DFT results

Task: estimate the r²SCAN + spin-orbit coupling result for rhombohedral Bi (R$\bar{3}$m) (remark: The undoped crystal's own electrons and holes change the coefficient by 10 μV/K or more up to 10¹⁹ per cm³ at 300 K, up to 10²⁰ at 600 K and up to 10²⁰ at 900 K, and the second set's often at heavier doping and lower temperature too. Those values, of which some even have their sign reversed, hang on the overlap, and on giving electrons and holes the same relaxation time. r2SCAN can close a real gap. HSE06 gives these bands no gap).
Answer: relaxation-time-normalized electrical conductivity of the undoped crystal at 300 K 4.7 ×10¹⁸ per Ω m s, relaxation-time-normalized electrical conductivity of the undoped crystal at 600 K 11 ×10¹⁸ per Ω m s and relaxation-time-normalized electrical conductivity of the undoped crystal at 900 K 20 ×10¹⁸ per Ω m s

Task: estimate the r²SCAN + spin-orbit coupling result for YbZn$_{2}$Sb$_{2}$ (P$\bar{3}$m1) (remark: The undoped crystal's own electrons and holes change the coefficient by 10 μV/K or more up to 10²¹ per cm³ at 300 K, up to 10²¹ at 600 K and up to 10²¹ at 900 K, and the second set's often at heavier doping and lower temperature too. Those values, of which some even have their sign reversed, hang on the overlap, and on giving electrons and holes the same relaxation time. r2SCAN can close a real gap).
Answer: relaxation-time-normalized electrical conductivity of the undoped crystal at 300 K 71 ×10¹⁸ per Ω m s, relaxation-time-normalized electrical conductivity of the undoped crystal at 600 K 110 ×10¹⁸ per Ω m s and relaxation-time-normalized electrical conductivity of the undoped crystal at 900 K 140 ×10¹⁸ per Ω m s

Task: estimate the HSE06 + spin-orbit coupling result for Ge7Si25 (P1).
Answer: σ/τ (undoped, best-conducting axis, 600 K) 0.00042 ×10¹⁸ per Ω m s, σ/τ (undoped, best-conducting axis, 900 K) 0.024 ×10¹⁸ per Ω m s, relaxation-time-normalized conductivity at 600 K (undoped, second-highest principal value) 0.00041 ×10¹⁸ per Ω m s, relaxation-time-normalized conductivity at 900 K (undoped, second-highest principal value) 0.024 ×10¹⁸ per Ω m s, smallest principal value of intrinsic σ/τ at 600 K 0.00037 ×10¹⁸ per Ω m s and smallest principal value of intrinsic σ/τ at 900 K 0.022 ×10¹⁸ per Ω m s

Task: estimate the HSE06 + spin-orbit coupling result for kesterite-type Ag$_{2}$ZnGeSe$_{4}$.
Answer: relaxation-time-normalized electrical conductivity of the undoped crystal at 900 K 0.0024 ×10¹⁸ per Ω m s